Compound & Space group & Case & Theory & Remark & Result \\
\hline
InP & - & H$_{\mathrm{i}}$–P$_{\mathrm{In}}$ pair, charge +1, atom: In with 4 P at 2.54 to 2.65 Å, 4.1 Å from the defect & r2SCAN meta-GGA & - & Bader charge of In (ground state) 0.83 e; change in the Bader charge of In (from the perfect crystal) 0.01 e \\
reaction Ru(chd)(CO)3* → Ru(chd)(CO)2* + CO* on Ru(10-15) precovered with 5.9 O per nm² & - & 1.69 nm² cell, chd: 1,3-cyclohexadiene & RPBE//rev-vdW-DF2 & a ligand is bound by another atom than usual; the layer rearranges into a higher form than its reference, and a lower one may exist; an adsorbed state may be short-lived; the search may have missed a lower arrangement of the layer; the reactant is unbound in this method, so this means little; the top lies below the separated reactants or products & activation barrier from the adsorbed reactant -0.02 eV \\
amorphous In-Zn oxide (In:Zn = 1:2) & - & O atom (bonded to 3 Zn; 1.52 Å from the defect) at interstitial H (charge +1; as a hydroxyl; nearest metals Zn at 2.3 Å, Zn at 2.4 Å, Zn at 2.6 Å, Zn at 2.6 Å and Zn at 2.6 Å) & r2SCAN meta-GGA & such values missed their lab check; a learned potential made the glass & quadrupole coupling C_Q of ¹⁷O 3.01 MHz; field-gradient asymmetry η 0.32 \\
amorphous Ga-Zn oxide (Ga:Zn = 5:1) & - & O atom (bonded to 2 Ga and 1 Zn; 2.23 Å from the defect) at interstitial H (charge -1; as a hydroxyl; nearest metals Ga at 2.4 Å, Ga at 2.6 Å, Ga at 2.7 Å, Zn at 3.0 Å and Ga at 3.2 Å) & HSE06 on r2SCAN geometries & such values missed their lab check; a learned potential made the glass; metals trap two of the electrons & quadrupole coupling C_Q of ¹⁷O 4.66 MHz \\
Ta & Im$\bar{3}$m, no. 229 & Zr replacing Ta at a ⟨100⟩ dislocation of edge character, dislocation with b = ⟨100⟩ lying along ⟨011⟩ in the (011) slip plane, defect–image distance 9.3 Å along the line & DFT (PBEsol) & - & distance from Zr to its nearest atom (at the core) 2.68 Å; Löwdin charge of Zr (at the core) 0.14 e; distance of its best site from the core's centre 1.5 Å; excess Voronoi volume of its best site in the clean core 23.6 % \\
O vacancy near the SiO$_2$/4H-SiC interface on the polar basal-plane faces & - & 3.1 Å into the amorphous SiO2 from interface 1, the Si face, (0001), of 4H-SiC against SiO2, total charge 0, reaction: Si-Si + NH3 → Si-NH2 + H-Si & HSE06 hybrid DFT & one path at one site in one model; the bonds that change differ from those named; an end point may not be fully relaxed; not checked against measurements & energy of the transition state relative to the neutral site alone and NH3 in the gas 1.98 eV \\
surface step Co(CO)$_3$(NO)(ads) → Co(CO)$_2$(NO)(ads) + CO(ads) on Co/Si-terminated CoSi(100) with a preadsorbed I coverage of 4.3 nm⁻² & - & supercell area of 1.17 nm² & harmonic transition-state theory on RPBE//rev-vdW-DF2 & the barrier may be far too high, as the top wasn't joined to the reactant; any barrier to entering the layer is left out; no saddle, as the path falls straight to the products; may be too fast, as any rise to the separated fragments isn't counted & log10 of the reaction probability per collision from the gas (300 °C, if the layer doesn't block it) -20.5 \\
monoclinic Ga$_2$O$_3$ & - & V$_{\mathrm{Ga}}$–Ca$_{\mathrm{Ga}}$ pair, 4-fold O-coordinated Ga site (mean distance 1.84 Å) and 6-fold O-coordinated Ga site (mean distance 2.00 Å), total magnetic moment 1 μB for q = +1 and 2 μB for q = 0 & DD-r2SCAN & the same atoms are lower as another defect; the spin is unsure; may be a broken-symmetry spin state & mass-weighted displacement ΔQ between the charge states (+1/0) 2.69 amu^½ Å; largest displacement of an atom between the charge states (+1/0) 0.22 Å \\
shorted metal-ferroelectric-metal structure of Pca2_1 HfO$_2$(001) with Ti-terminated TiN(111) as top and bottom electrodes & - & 8 cation planes thick, rock-salt TiN strained to fit the film, abrupt single-domain model, polarization counted from cubic fluorite, with 1/2 O removed and 1/2 F added for each outermost cation at its top interface, polarized toward the top interface & TASK on r2SCAN+rVV10 geometries & not checked against measurements & out-of-plane electric field in the film (negative if it opposes the polarization) -1.1 MV/cm \\
ordered In$_{0.5}$Al$_{0.5}$P & P$\bar{4}$m2, no. 115 & Cu$_{\mathrm{In}}$ center, chemical potentials referenced to the elemental phases & HSE06 hybrid DFT & not checked against measurements & formation energy with Fermi level in mid gap 1.59 eV; most stable charge with Fermi level in mid gap -2 e; formation energy with Fermi level at valence band top (charge 0) 2.43 eV; formation energy with Fermi level at valence band top (charge -1) 2.82 eV; formation energy with Fermi level at valence band top (charge -2) 3.86 eV \\
Rh2Si & Pnma & interstitial C next to a vacancy of Rh, vacancy on the 4c Rh site whose nearest neighbor is Si at 2.47 Å & PBEsol + defect scattering theory & not checked against measurements & residual resistivity in the dilute limit (averaged over directions) 56.9 μΩ cm per at.% \\
subsurface P_i in PtSi(011) (Si termination) & - & in the b < a < c setting, P surface density 1.3 atoms/nm², most stable site at depth d, 2.37 Å ≤ d ≤ 4.73 Å & rev-vdW-DF2 & metastable, as a structure with a displaced host atom lies lower & vibrational frequency of P in the fixed host (lowest of three modes) 321 cm⁻¹; vibrational frequency of P in the fixed host (middle of three modes) 346 cm⁻¹; vibrational frequency of P in the fixed host (highest of three modes) 420 cm⁻¹ \\
amorphous phase of In-Ga-Zn-O with 3:2:1 cation stoichiometry & - & O atom (bonded to 2 In and 1 Ga; 3.81 Å from the defect) at interstitial H (charge +1; as a hydroxyl; nearest metals Ga at 2.4 Å, In at 2.6 Å, Ga at 2.7 Å, Ga at 3.1 Å and Ga at 3.2 Å) & r2SCAN meta-GGA & such values missed their lab check; a learned potential made the glass; includes a lasting rearrangement of the glass & quadrupole coupling C_Q of ¹⁷O 4.46 MHz; field-gradient asymmetry η 0.60 \\
a shorted capacitor of polar (Pca21) ZrO2 (001) between Ti-ended TiN(111) electrodes & - & 8 cation planes thick, rock-salt TiN strained to fit the film, abrupt single-domain model, polarization counted from cubic fluorite, with 1/2 F added for each outermost cation at its top interface, polarized away from the top interface & r2SCAN+rVV10 & not checked against measurements; a band edge is near the Fermi level in r2SCAN+rVV10, so carriers may spill into the film; electrons in the film probably pin an interface's barrier; a band edge is near the Fermi level in r2SCAN+rVV10, so carriers may spill into the film in the reference capacitor; electrons in the film probably pin an interface's barrier in the reference capacitor & shift of the top interface's electron barrier from the stoichiometric interface's -0.08 eV \\
reaction Hf(CH3O)(MeCp)(CH3)* → Hf(CH3O)(MeCp)* + CH3* on Hf/N-terminated HfN(100) & - & - & rev-vdW-DF2 & this method puts whole depositions too far uphill & reaction energy (each species adsorbed separately) 0.23 eV \\
thermal ALD of Cu on Cu(111) from [Cu(Me-amd)]2, then CH3CH2I, then H2 & - & doses: 10 Pa for 2 s then 100 Pa for 10 s then 100 Pa for 10 s, with 5 s purges, Me-amd: N,N'-dimethylacetamidinate & a mean-field microkinetic model on rev-vdW-DF2 (worse than guessing on published processes) & this model missed its lab check; the precursor already loosens a ligand as it lands; the model has no sink for the precursor's carbon, so any that stays limits growth; unlimited, CVD-like growth from an endless supply of gas & net Cu growth per cycle (200 °C) 240 atoms/nm²; net Cu growth per cycle (300 °C) 27000 atoms/nm² \\
rutile O$_2$Ti & P4$_2$/mnm, no. 136 & Ir$_{\mathrm{Ti}}$ center, μ$_{tot}$(q = -1) = 0 μB, μ$_{tot}$(q = -2) = 1 μB & DD-r2SCAN & depends on the cell's size; the host also self-traps holes; such values missed their lab check & emission width at 0 K (hole capture at charge -2) 0.47 eV \\
H-covered 4H-SiC(0001) with bilayer steps & - & reaction AlCH3(g) + H* → AlH(CH3)* (insertion in a surface bond) at a surface C atom at a step's edge, 2.62 nm² cell & RPBE//r2SCAN+rVV10 & not checked against measurements & adsorption energy before reaction (negative if bound) 0.04 eV; reaction energy (from the separated reactants to the product) -0.66 eV \\
amorphous In-Ga-Zn oxide (In:Ga:Zn = 10:1:1) & - & H atom (neighbours In at 1.84 Å (which has 5 O), In at 2.24 Å (4 O); nearest O at 2.68 and 2.77 Å) at an O vacancy holding one H (charge -1; as H on metal; the missing O was bonded to 3 In; nearest metals In at 1.8 Å, In at 2.2 Å, In at 2.2 Å, In at 2.9 Å and In at 3.6 Å) & HSE06 on r2SCAN geometries & such values missed their lab check, which had only other elements; a learned potential made the glass; it may ionize in a larger cell; metals trap two of the electrons, and in HSE06 such forms are almost never as stable as charge +1 & quadrupole coupling C_Q of ²H 0.040 MHz; field-gradient asymmetry η 0.49 \\
CaF2 & Fm-3m & Na on Ca's site, net spin 1 μB at charge 0 and 0 μB at charge -1 & r2SCAN meta-GGA & such energies were too low in their lab check & vertical emission energy if radiative (electron capture at charge 0) 4.86 eV; vertical photoionization energy (hole release from charge 0) 3.17 eV \\
Si$_2$H$_6$ adsorbed on Ge(100)-(2×1) with one OH and one H per dimer, all OH on the same side of the row & - & undissociated, 0.78 molecules/nm² & r2SCAN+rVV10 & at best metastable, as a reacted form is lower in r2SCAN+rVV10 & vacuum level shift on adsorption 0.06 eV \\
the aqueous reaction H2O2 + Hf(OH)3(OHfF2(OH)) → HfF2(OH)(OOH) + Hf(OH)4 & - & undissociated molecules at 1 mol/L in pure water, no explicit solvent & DLPNO-CCSD(T)/CBS//B3LYP-D4 plus ωB97M-V/SMD solvation & checked against only a few measurements & Gibbs energy of reaction at 25 °C 9.1 kJ/mol \\
amorphous gallium zinc oxide with an atomic Ga:Zn ratio of 2:1 & - & Zn atom (bonded to 4 O; 3.84 Å from the defect) at interstitial H (charge -1; as H on metal; nearest metals Ga at 1.5 Å, Ga at 2.6 Å, Ga at 2.8 Å, Ga at 3.1 Å and Zn at 3.1 Å) & LAK on r2SCAN geometries & such values missed their lab check; a learned potential made the glass; usually not the lowest form at this charge; includes a lasting rearrangement of the glass & quadrupole coupling C_Q of ⁶⁷Zn 22.1 MHz \\
atomic I adsorbed on Si-terminated MnP-type RhSi(011) (axes b < a < c) precovered with 12.6 Si per nm² & - & 1.58 nm² cell & rev-vdW-DF2 & the search may have missed a lower arrangement of the layer & shortest bond from adsorbate I to surface Si 2.52 Å \\
β-ZrF$_4$(100) with one ZrF$_4$ adunit & - & ligand transfer F* + AlCl(CH3)2 → Cl* + AlF(CH3)2, which hands Cl to the added Zr atom (originally bonded to 6 F; already with 2 Cl in place of as many F), 1.54 nm² supercell & RPBE//r2SCAN+rVV10 & r2SCAN+rVV10 missed its lab check on barriers; a higher saddle may lie on the way; a lower path may exist; the barrier may be largely the molecule's release from another site & activation barrier (from the adsorbed state) 0.84 eV; transition-state energy (relative to the separated reactants) 0.43 eV; reverse barrier (from the adsorbed products) 0.50 eV; overall barrier (largest rise from any state to a later one, desorption included) 0.84 eV \\
the reaction Zr(CH3C(CH2)CH3)Br3* → ZrBr3* + CH3C(CH2)CH3* on Al-terminated D023-ZrAl3(110) & - & - & rev-vdW-DF2 & this method missed its lab check; close to its periodic image, so may depend on the cell's size & activation barrier from the adsorbed reactant 1.12 eV \\
MgZn7Se8 & F-43m & Si on Mg's site, an ordered alloy & DD-RSH-CAM & a further charge may be stable & highest stable charge 2 e; lowest stable charge 0.00 e \\
a Ga dangling bond (backed by three N) near the interface of Al2O3 on Al0.25Ga0.75N(0001) & - & 0.9 Å into the Al0.25Ga0.75N from interface 1, the Ga face, (0001), of Al0.25Ga0.75N against Al2O3, total charge 0, reaction: among the atoms of Ga-F + H2O, a step that breaks Ga-F, O-Al, Al-F and O-H and forms O-H, Al-O and Al-F & HSE06 hybrid DFT & one path at one site in one model; a more direct path may be much lower; not checked against measurements & reverse barrier 1.07 eV \\
LiNbO3-type LiO$_3$Ta & - & Co$_{\mathrm{Li}}$ center & r2SCAN meta-GGA & - & unpaired electrons (charge +5) 3; unpaired electrons (charge +4) 2; unpaired electrons (charge +3) 1; unpaired electrons (charge +2) 0.0; unpaired electrons (charge +1) 3; unpaired electrons (charge 0) 2 \\
V_O near the Al$_2$O$_3$/InP(001) interface (In-terminated InP) & - & 3.5 Å into the amorphous Al2O3 from interface 1, the upper cation-terminated (001) face of InP against Al2O3, at a site bonded to 3 Al & r2SCAN meta-GGA & one site in one model; shallow levels aren't counted; includes a wider rearrangement of the stack; a lower structure may be missing & stable charge across the gap of InP 2 e \\
vitreous As$_2$Se$_3$ & - & one HF molecule, bottleneck of one cell, d(center–nearest atom) = 2.06 Å in the unperturbed host, guest–host d$_{min}$ = 2.03 Å for H···Se & r2SCAN+rVV10 & a learned potential made the glass; a lower path may be missing & length of the hop over the barrier 3.6 Å; largest net move of an atom of the glass in the hop over the barrier 1.0 Å; barrier of that single hop from its shallower side (at coarser settings) 0.20 eV; barrier of that single hop from its deeper side (at coarser settings) 0.58 eV \\
clean Rh(111) & - & band of the antisymmetric N-H stretch of NH2 bonded to N and Rh (one mode per cell) at the reacting site after the step N2H4 → NHNH2* + H* (N2H4 dissociates at a bond to H), 1.0 nm² surface cell & rev-vdW-DF2 & the product may have lower forms & mean length of the stretching bonds 1.030 Å \\